## magnesium yttrium scandium nitride MgY₂ScN [P4/mmm, no. 123]
r²SCAN results
electronic density of states near the Fermi level (within about 0.2 eV): 0.572 states/eV per atom

## PdAl₂ intermetallic [Fm3̄m, no. 225]
r²SCAN+SOC results
electronic density of states near the Fermi level (within about 0.2 eV): 0.367 states/eV per atom
Fermi-surface average of v_F: 11.04 10⁵ m/s

## CNTaV [P3̄m1, no. 164]
r²SCAN results
remark: doubtful
room-temperature resistivity: 79.9 μΩ·cm

## magnesium indium tin arsenide MgIn₂SnAs₄ [I4̄2m, no. 121], under an applied pressure of 0.5 GPa
HSE results
volumetric strain: -0.877 %

## titanium tantalum aluminum nitride TiTaAlN [P6̄m2, no. 187]
PET-MAD-S 1.6 (machine-learned potential) results
volume per atom: 13.5 Å3/atom

## Hf₄PtPd intermetallic [P4/mmm, no. 123], +2.4% [001] uniaxial strain
r²SCAN results
lowest zone-center optical phonon frequency (negative if imaginary): 58.33 cm-1

## α-cristobalite SiO2 [P41212], +0.5% biaxial strain in the (001) plane
non-SCC DFTB (tight binding) results
energy difference ΔE with respect to the unstrained lattice: 0.148 meV/atom
mean in-plane stress (negative in compression): 0.351 GPa

## ε-tantalum nitride [P6̄2m, no. 189]
HSEsol results
lowest zone-center optical phonon frequency (negative if imaginary): 156.5 cm-1

## chalcopyrite-type zinc tin antimonide, +1.5% (110) biaxial strain
optB88-vdW results
volume per atom: 33.2 Å3/atom

## cadmium hexafluorozirconate (CdZrF₆) [Fm3̄m, no. 225], under an applied pressure of 16 GPa
PET-OMAD-S (machine-learned potential) results
volume per atom: 16.2 Å3/atom

## RuCuIr₂ intermetallic [Fm3̄m, no. 225]
MS-B86bl results
volume per atom: 13.7 Å3/atom

## ScSbS2F2 [Pmn21]
HSE06+D3(BJ) results
calculated bandgap: 3.26 eV